{"formula": "orthorhombic MgZn2O3 (100)", "sg": "#44", "case": "terminated by MgZn2O3 over MgZn2O3", "xc": "r²SCAN", "tensile surface stress averaged over directions [N/m]": -0.8}
{"formula": "gamma-B (001)", "case": "terminated by B over B and 3 B, from the bulk band edges", "xc": "r²SCAN", "ionization potential [eV]": 4.9}
{"formula": "orthorhombic SrGaH5 (001)", "sg": "#62", "case": "terminated by Sr over 2 H, from the bulk band edges", "xc": "HSE06", "electron affinity [eV]": 0.5}
{"formula": "rhombohedral ordered Hg0.2Cd0.8Te (01-120)", "sg": "#160", "case": "terminated by HgCd4Te5 over HgCd4Te5, from the bulk band edges", "xc": "r²SCAN+rVV10", "electron affinity [eV]": 4.7}
{"formula": "triclinic C6H3N2SBr", "sg": "#2", "case": "hydrogen monovacancy, site 2i at 0.16 0.39 0.13", "xc": "r²SCAN+rVV10 with HSE06 band edges", "remark": "further charges may be stable", "transition level above valence band (0/-1) [eV]": 3.01, "transition level below conduction band (0/-1) [eV]": 0.23}
{"formula": "tetragonal AgMg2AlTe4", "sg": "#121", "case": "tellurium monovacancy", "xc": "r²SCAN+rVV10 with HSE06 band edges", "zero phonon line (hole capture at charge -1) [eV]": 1.90, "relaxation energy (hole capture at charge -1) [eV]": 0.36, "mean phonon energy (hole capture at charge -1) [meV]": 22, "lower bound on the Huang Rhys factor (hole capture at charge -1)": 16.5, "classical barrier to nonradiative capture (hole capture at charge -1) [eV]": 1.61, "emission peak if radiative (hole capture at charge -1) [eV]": 1.54}
{"formula": "rhombohedral Ca4PdO6 (01-12)", "sg": "#167", "case": "terminated by half a layer of Ca over O, from the bulk band edges", "xc": "r²SCAN", "ionization potential [eV]": 2.8}
{"formula": "rhombohedral Sr2CaAg2Al7 (0001)", "sg": "#166", "case": "terminated by half a layer of Al over Sr", "xc": "r²SCAN", "outer atoms move out from slab middle (Al) [Å]": -0.32}
{"formula": "trigonal InGeS3 (10-13)", "sg": "#162", "case": "terminated by S over S, Ge (out of GeS), S (out of GeS), In, S and S, from the bulk band edges", "xc": "HSE06", "ionization potential [eV]": 6.6}
{"formula": "rhombohedral BaHf(BO3)2", "sg": "#167", "case": "hydrogen at an interstitial site, in the growth that favours it most", "xc": "r²SCAN with HSE06 band edges", "formation energy with Fermi level at valence band top (charge +1) [eV]": -1.66, "formation energy with Fermi level at valence band top (charge -1) [eV]": 5.33}
{"formula": "cubic ZnTa2N4 (110)", "sg": "#227", "case": "terminated by half a layer of N over half a layer of Ta, half a layer of N and ZnTaN2, from the bulk band edges", "xc": "HSE06", "ionization potential [eV]": 5.9}
{"formula": "tetragonal ZnCN2", "sg": "#122", "case": "nitrogen-on-zinc antisite", "xc": "DD-RSH-CAM", "transition level above valence band (0/-1) [eV]": 2.13, "transition level below conduction band (0/-1) [eV]": 4.18}